DFT results

InO4Ta in P21/c
functional: r2SCAN meta-GGA
mean distance from In to its 7 nearest neighbours: 2.330 Å

ScAl2Si2 in P-3m1
functional: DFT (PBEsol)
density: 2.840 g/cm³
mean distance to the nearest neighbour: 2.537 Å
lattice constant a: 4.119 Å
lattice constant c: 6.173 Å
mean distance from the Sc site to its 6 nearest neighbours: 2.806 Å

La3NSn in Pm-3m
functional: SevenNet-l3i5 (machine-learned potential)
highest zone-centre vibration of the computed cell: 286.5 cm⁻¹

hcp Ag, [11-20], [0001] shear strain component = +2.25%
functional: r2SCAN meta-GGA
density of states within about 0.2 eV of the Fermi level: 0.267 states/eV per atom
mean Fermi velocity: 14.19 10⁵ m/s
energy relative to the unstrained cell: 0.444 meV/atom
shear stress: 0.508 GPa

Sn2Ge2Se2STe in Pm
functional: DFT-LDA
electron effective mass: 0.43 m_e

CaLi2Na2P2 in R-3m
functional: WC
remark: without LO-TO splitting
highest zone-center phonon: 420 cm-1

ordered HgS0.25Se0.75 in Cm
functional: r2SCAN meta-GGA
mean distance from the Hg site to its 4 nearest neighbours: 2.650 Å

Fe2RuGa3 in P4/mmm
functional: HSE06 hybrid DFT
remark: doubtful: it relaxed to a cell whose proportions differ from the given one's by over 8%
calculated band gap: 0.0 eV

BaSnF6 in Fm-3m
functional: DFT (PBEsol)
lowest optical phonon at the zone centre (negative if imaginary): 13.25 cm⁻¹
mean electronic relative permittivity: 1.889
long-wavelength refractive index (mean over directions): 1.375
birefringence (extraordinary less ordinary index): 0.000

Ga3GeMg6Si2 in C2, -1.6% equibiaxial strain in (001)
functional: BEEF-vdW
density of states within about 0.4 eV of the Fermi level: 0.218 states/eV per atom
energy relative to the unstrained cell: 4.201 meV/atom
mean in-plane stress, positive in tension: -2.163 GPa

ordered Cs0.5K0.5RbTe in P-3m1
functional: DFT (PBEsol)
hole mass (harmonic mean over directions): 0.474 m_e
shear modulus (Hill average): 6.00 GPa
Young's modulus (Hill average): 15.73 GPa
elastic constant C11: 28.54 GPa
elastic constant C12: 19.50 GPa

AgIn4Pd2Sr in Immm
functional: SG4
density of states within about 0.2 eV of the Fermi level: 0.360 states/eV per atom